Simulation summary

When BiTlKH in P3m1, trigonal is calculated with DFT-LDA, the formation energy per atom is -0.2 eV/atom.